First-principles data

FeNbO4 (Pnc2, no. 30), lattice parameters set to ScNbO4 values
functional: TPSS
maximum spin magnetic moment on a single atom: 4.049 μ_B

Rh3Sn (P63/mmc), on the lattice of Ni3Sn
functional: LDA
remark: doubtful
density of states within about 0.2 eV of the Fermi energy: 0.701 states/eV per atom

B3PAsSb (P3m1, no. 156)
functional: PBEsol
harmonic mean of the directional hole effective masses: 0.267 m0
Voigt–Reuss–Hill shear modulus: 114.3 GPa
Young's modulus (Voigt–Reuss–Hill average): 266.4 GPa
C11: 292.4 GPa
C12: 55.67 GPa

LiCuSc2Se4 (I-42m, no. 121), under +5.4% shear between [100] and [001]
functional: r²SCAN
E_strained − E_unstrained: 3.455 meV atom⁻¹
τ_shear: 0.819 GPa

CuAg (P-3m1, no. 164)
functional: r²SCAN
ρλ figure of merit for c-axis transport: 8.435 10⁻¹⁶ Ω m²

ZrNiB4 (Cmmm)
functional: PET-OMat-S (machine-learned potential)
bulk modulus B: 234 GPa

K2In2Si3GeO12 (P1, no. 1)
functional: PBEsol
ΔH_f: -2.3 eV/atom

Al3Ga2As5 (Imm2, no. 44)
functional: PET-MAD-S 1.6 (machine-learned potential)
wavenumber of the lowest-lying optical phonon at the Brillouin zone centre (negative if imaginary): 65.29 cm^-1